Simulation summary

1. tetragonal HgCd₂ (I4/mmm): DFT-r2SCAN occupation n_5d per Hg atom 10, occupied Hg 5d band center relative to the Fermi level -7.57 eV, occupation n_4d per Cd atom 10, occupied Cd 4d band center relative to the Fermi level -9.39 eV
2. monoclinic La₂In₃Si₂ (C2/m): DFT-r2SCAN occupation n_5d per La atom 2.3, occupied La 5d band center relative to the Fermi level -2.20 eV, occupation n_4f per La atom 0.1, occupied La 4f band center relative to the Fermi level -1.59 eV, occupation n_5s per In atom 1.2, occupied In 5s band center relative to the Fermi level -5.19 eV
3. triclinic Fe₂Ti₃Nb(PO₄)₆ (P1): r2SCAN+U occupation n_3p per P atom 1.0, P 3p-band center vs. VBM (occupied states) -7.94 eV, occupation n_2p per O atom 5.0, O 2p-band center vs. VBM (occupied states) -5.70 eV
4. orthorhombic Na₂MgPo₂ (Ibam): r2SCAN+rVV10 occupation n_6p per Po atom 5.2, Po 6p-band center vs. VBM (occupied states) -1.30 eV
5. orthorhombic NbCoNiPt (Pmmm): DFT-r2SCAN occupation n_5d per Pt atom 8.9, occupied Pt 5d band center relative to the Fermi level -4.73 eV
6. CoSiF6·6H2O (P-1): r2SCAN+U+rVV10 occupation n_3d per Co atom 7.2, Co 3d-band center vs. VBM (occupied states) -1.91 eV, occupation n_1s per H atom 0.3, H 1s-band center vs. VBM (occupied states) -7.84 eV, occupation n_3p per Si atom 0.6, Si 3p-band center vs. VBM (occupied states) -6.60 eV
7. rhombohedral BiScSe₃ (R3m): r2SCAN+rVV10 occupation n_3d per Sc atom 1.6, occupation n_6s per Bi atom 2.0, Bi 6s-band center vs. VBM (occupied states) -10.71 eV, occupation n_6p per Bi atom 2.3, occupation n_4p per Se atom 4.6, Se 4p-band center vs. VBM (occupied states) -2.53 eV
8. monoclinic Mg₂ZnTe₃ (Cc): r2SCAN+rVV10 occupation n_3d per Zn atom 10, Zn 3d-band center vs. VBM (occupied states) -6.37 eV, occupation n_5s per Te atom 1.9, Te 5s-band center vs. VBM (occupied states) -10.32 eV, occupation n_5p per Te atom 5.2, Te 5p-band center vs. VBM (occupied states) -1.70 eV
9. orthorhombic La₃Au₈In₃ (Immm): DFT-r2SCAN occupation n_5s per In atom 1.2, occupied In 5s band center relative to the Fermi level -5.87 eV, occupation n_5p per In atom 2.3, occupied In 5p band center relative to the Fermi level -3.40 eV
10. hexagonal Ta₄C₂SbP (P6̄m2): DFT-r2SCAN occupation n_5d per Ta atom 4.0, occupied Ta 5d band center relative to the Fermi level -4.08 eV, occupation n_2p per C atom 3.3, occupied C 2p band center relative to the Fermi level -5.33 eV, occupation n_5s per Sb atom 1.5, occupied Sb 5s band center relative to the Fermi level -10.61 eV
11. orthorhombic Y₆Ag₅Ga (Cmmm): DFT-r2SCAN occupation n_4p per Ga atom 2.7, occupied Ga 4p band center relative to the Fermi level -1.83 eV
12. YbPt2Si (Pnma): DFT-r2SCAN occupation n_3p per Si atom 2.8, occupied Si 3p band center relative to the Fermi level -4.33 eV
13. monoclinic Pt₃Zn₈ (C2/m): DFT-r2SCAN occupation n_5d per Pt atom 9.4, occupied Pt 5d band center relative to the Fermi level -3.64 eV, occupation n_3d per Zn atom 10, occupied Zn 3d band center relative to the Fermi level -7.71 eV
14. tetragonal Ni₂AuIn (I4̄m2): DFT-r2SCAN occupation n_5p per In atom 2.5, occupied In 5p band center relative to the Fermi level -4.12 eV
15. K2CdAu4S4 (Ibam): DFT-r2SCAN occupation n_3p per K atom 6.0, K 3p-band center vs. VBM (occupied states) -13.67 eV, occupation n_4d per Cd atom 10, Cd 4d-band center vs. VBM (occupied states) -8.12 eV, occupation n_5d per Au atom 9.6, Au 5d-band center vs. VBM (occupied states) -3.01 eV
16. triclinic C₁₆H₁₄F₂N₂O₂ (P1̄): r2SCAN+rVV10 occupation n_2p per C atom 2.7, C 2p-band center vs. VBM (occupied states) -4.85 eV, occupation n_1s per H atom 0.7, H 1s-band center vs. VBM (occupied states) -5.75 eV, occupation n_2p per O atom 4.7, O 2p-band center vs. VBM (occupied states) -3.25 eV
17. orthorhombic CuTi₆N₄ (Cmcm): DFT-r2SCAN occupation n_3d per Cu atom 9.6, occupied Cu 3d band center relative to the Fermi level -3.76 eV, occupation n_3d per Ti atom 2.7, occupied Ti 3d band center relative to the Fermi level -2.91 eV, occupation n_2p per N atom 4.2, occupied N 2p band center relative to the Fermi level -5.46 eV
18. CaCu5-type ThNi₅: DFT-r2SCAN occupation n_6d per Th atom 3.1, occupied Th 6d band center relative to the Fermi level -3.19 eV, occupation n_5f per Th atom 0.7, occupied Th 5f band center relative to the Fermi level -2.01 eV, occupation n_3d per Ni atom 8.8, occupied Ni 3d band center relative to the Fermi level -2.03 eV
19. cubic RbHgTlTe (F4̄3m): r2SCAN+rVV10 occupation n_6p per Tl atom 1.4, occupation n_5s per Te atom 1.8, Te 5s-band center vs. VBM (occupied states) -9.67 eV, occupation n_5p per Te atom 4.8, Te 5p-band center vs. VBM (occupied states) -1.04 eV
20. Sr2AgIn3Al4 (P-4m2): DFT-r2SCAN occupation n_4d per Ag atom 9.8, occupied Ag 4d band center relative to the Fermi level -5.20 eV, occupation n_5s per In atom 1.1, occupied In 5s band center relative to the Fermi level -6.31 eV, occupation n_5p per In atom 2.5, occupied In 5p band center relative to the Fermi level -2.91 eV
21. tetragonal ScMgNb (P4/nmm): DFT-r2SCAN occupation n_3d per Sc atom 1.9, occupied Sc 3d band center relative to the Fermi level -1.20 eV, occupation n_4d per Nb atom 4.4, occupied Nb 4d band center relative to the Fermi level -1.60 eV
22. Co2Fe3Sb(PO4)6 (P1): r2SCAN+U occupation n_3d per Co atom 7.1, Co 3d-band center vs. VBM (occupied states) -2.57 eV, occupation n_3d per Fe atom 5.6, Fe 3d-band center vs. VBM (occupied states) -5.68 eV, occupation n_5s per Sb atom 0.7, Sb 5s-band center vs. VBM (occupied states) -10.53 eV
23. tetragonal TaPd₆Ga (P4/mmm): DFT-r2SCAN occupation n_5d per Ta atom 3.6, occupied Ta 5d band center relative to the Fermi level -3.82 eV, occupation n_4d per Pd atom 9.2, occupied Pd 4d band center relative to the Fermi level -3.50 eV, occupation n_4s per Ga atom 1.3, occupied Ga 4s band center relative to the Fermi level -6.63 eV
24. rhombohedral La₄MgIn₂ (R3̄m): DFT-r2SCAN occupation n_5d per La atom 2.2, occupied La 5d band center relative to the Fermi level -1.29 eV, occupation n_4f per La atom 0.1, occupied La 4f band center relative to the Fermi level -0.90 eV, occupation n_5s per In atom 1.2, occupied In 5s band center relative to the Fermi level -5.39 eV